Computed values

CaZnAl [C2/m] by PET-MAD-S 1.6 (machine-learned potential) → incompressibility 52 GPa
Eu2BiSb2 [Immm] by PBEsol → incompressibility 48 GPa
LaAuO3 [Ama2] by revPBE0 → incompressibility 110 GPa
LaTi₂MgC [P4/mmm] by HSE06 → incompressibility 95 GPa
CsInTe2 [I-4m2] by PBEsol → incompressibility 23 GPa
VRuCu₂ [P4/mmm] by HISS → incompressibility 210 GPa
Ca₄ZnSe₅ [I-4m2] by SevenNet-l3i5 (machine-learned potential) → incompressibility 37 GPa
SrBeAsH [P3m1] by PBEsol → incompressibility 64 GPa
BaCuGe₂ [R-3m] by PBEsol → incompressibility 62 GPa
NaAg₄Cl₅ [I4/mmm] by HISS+SOC → incompressibility 41 GPa
PtZn3 [P4/mmm] by PBEsol → incompressibility 121 GPa
Pb₃HgS₄ [P4/mmm] by PET-OMat-S (machine-learned potential) → incompressibility 54 GPa